First-principles data

formula & system & theory & remark & E$_{TS}$(covered) − E$_{TS}$(clean), both relative to the gas phase [eV] \\
\hline
reaction Ni(cyclo[C(CHCH3)CHCHCHCH])* → Ni* + cyclo[C(CHCH3)CHCHCHCH]* on Ni-terminated δ-Ni2Si(100) (axes b < a < c) precovered with 15.3 Si per nm² & 1.05 nm² cell & r2SCAN+rVV10//rev-vdW-DF2 & the same calculation in rev-vdW-DF2 missed its lab check on clean surfaces' barriers; the saddle has no imaginary mode on a rigid slab; DFT didn't follow the whole path; the saddle is mainly another motion than the bond's breaking; it binds differently on the clean surface & 0.64 \\
(CH$_3$)$_3$CNH$_2$* → CH$_3$C(CH$_2$)(CH$_3$)NH$_2$* + H* on EtCp-precovered Mo(110) (2.3 EtCp/nm²) & 1.75 nm² cell & r2SCAN+rVV10//rev-vdW-DF2 & the same calculation in rev-vdW-DF2 missed its lab check on clean surfaces' barriers; the clean surface's cell may differ in width & 0.75 \\
step SiH$_4$* + Cl* → SiH$_3$* + HCl* on Si-terminated NbSi$_2$(10-12) at a pre-existing Cl coverage of 9.1 per nm² & 1.53 nm² cell & RPBE//rev-vdW-DF2 & the layer has a lower arrangement that the search missed; the barrier may be too high, as the path starts above the reactants' lowest state; the surface itself rearranges; the layer rearranges into a higher form than its reference, and a lower one may exist; the search may have missed a lower arrangement of the layer; may include a further rebuilding of the surface; it binds differently on the clean surface; the clean surface's value is doubtful & 3.00 \\
HCOOH* → HCOO* + H* on Rh(211) at a MeCp precoverage of 1.7 nm⁻² & 1.78 nm² cell & RPBE//rev-vdW-DF2 & the layer has a lower arrangement that the search missed; the clean surface's cell may differ in width & -0.22 \\
HF* → F* + H* on Si-terminated Mo$_3$Si(110) with 8.9 F/nm² preadsorbed & 1.35 nm² cell & RPBE//rev-vdW-DF2 & the surface itself rearranges; it binds differently on the clean surface & 0.10 \\
reaction Si2Cl6* → 2 SiCl3* on Si-terminated PtSi(011) (axes b < a < c) precovered with 5.7 Cl per nm² & 1.58 nm² cell & RPBE//rev-vdW-DF2 & the layer rearranges into a higher form than its reference, and a lower one may exist; a lower path, on which other bonds change too, may exist; the clean surface's value is doubtful; it binds differently on the clean surface & 5.26 \\
reaction RhF6* → RhF5* + F* on Si-terminated MnP-type RhSi(011) (axes b < a < c) precovered with 3.8 N(CH3)2 per nm² & 1.58 nm² cell & RPBE//rev-vdW-DF2 & the layer rearranges into a higher form than its reference, and a lower one may exist; the clean surface's value is doubtful & 0.02 \\
the reaction SiHCl3* → SiHCl2* + Cl* on Si-terminated TaSi2(10-12) precovered with 7.9 Br per nm² & 1.53 nm² cell & rev-vdW-DF2 & this method missed its lab check on clean surfaces' barriers; the layer has a lower arrangement that the search missed; the surface itself rearranges; the layer rearranges into a higher form than its reference, and a lower one may exist; may include a further rebuilding of the surface; only an estimate, as no saddle converged; it binds differently on the clean surface & 2.07 \\
the reaction Mo(N(CH3)2)4* → Mo(CH3NCH2)(N(CH3)2)3* + H* on Si-terminated tetragonal MoSi2(112) precovered with 3.6 N(CH3)2 per nm² & 1.65 nm² cell & RPBE//rev-vdW-DF2 & the clean surface was searched harder than the layer; it binds differently on the clean surface & 1.38 \\
N$_2$H$_4$* → NH$_2$NH* + H* on Ru(10-15) with 2.4 Me-amd per nm² & 1.69 nm² cell, Me-amd: N,N'-dimethylacetamidinate & rev-vdW-DF2 & this method missed its lab check on clean surfaces' barriers; the barrier may be too high, as the path starts above the reactants' lowest state; the clean surface's cell may differ in width & 0.73 \\
dissociation of adsorbed SiH$_3$CH$_3$ into adsorbed CH$_3$ and SiH$_3$ on Si-terminated CoSi$_2$(111) with 5.4 preadsorbed Co atoms per nm² & 1.12 nm² cell & RPBE//rev-vdW-DF2 & only an estimate, as no saddle converged; it binds differently on the clean surface & -2.30 \\
the reaction Ni(CH2CHCH2)(Cp)* → Ni(Cp)* + CH2CHCH2* on Ni/Si-terminated NiSi(111) precovered with 2.6 N(CH3)2 per nm² & 1.16 nm² cell & r2SCAN+rVV10//rev-vdW-DF2 & the same calculation in rev-vdW-DF2 missed its lab check on clean surfaces' barriers; the barrier may be too high, as the path starts above the reactants' lowest state; the layer rearranges into a higher form than its reference, and a lower one may exist; it binds differently on the clean surface & 1.24 \\
reaction Ir(MeCp)(chd)* → Ir(cyclo[C(CH2)CHCHCHCH])(chd)* + H* on Ir(211) precovered with 5.5 H per nm² & 1.82 nm² cell, chd: 1,3-cyclohexadiene & r2SCAN+rVV10//rev-vdW-DF2 & the same calculation in rev-vdW-DF2 missed its lab check on clean surfaces' barriers; it binds differently on the clean surface & 0.42 \\
the reaction Cu(hfac)(vtms)* → Cu(CF3C(O)CC(CF3)O)(vtms)* + H* on Al-terminated θ-CuAl2(001) precovered with 1.6 CH3CH(CH2)CH3 per nm² & 1.83 nm² cell, hfac: hexafluoroacetylacetonate, vtms: vinyltrimethylsilane, SiC5H12 & r2SCAN+rVV10//rev-vdW-DF2 & the same calculation in rev-vdW-DF2 missed its lab check on clean surfaces' barriers; the layer has a lower arrangement that the search missed; the clean surface was searched harder than the layer; the clean surface's value is doubtful; it binds differently on the clean surface & 0.57 \\
CoH(PF$_3$)$_4$* ⟶ CoH(PF$_3$)$_3$* + PF$_3$* on Co/Si-terminated CoSi(100) with a prior PF$_3$ areal density of 2.6 per nm² & 1.56 nm² cell & rev-vdW-DF2 & this method missed its lab check on clean surfaces' barriers; an earlier saddle may be higher; the clean surface's value is doubtful & -0.42 \\
decomposition of SiH$_3$CH$_3$* to SiH$_2$CH$_3$* + H* over silicon-terminated tetragonal WSi$_2$(112) with preadsorbed bromine (6.4 atoms/nm²) & 1.24 nm² cell & r2SCAN+rVV10//rev-vdW-DF2 & the same calculation in rev-vdW-DF2 missed its lab check on clean surfaces' barriers; the layer has a lower arrangement that the search missed; the surface itself rearranges; it binds differently on the clean surface & 0.42 \\